{"formula": "tetragonal Cm4SiS3", "sg": "#139", "xc": "r2SCAN meta-GGA", "nearest neighbours (Cm–Si) [Å]": 2.85, "nearest neighbours (Cm–S) [Å]": 2.86}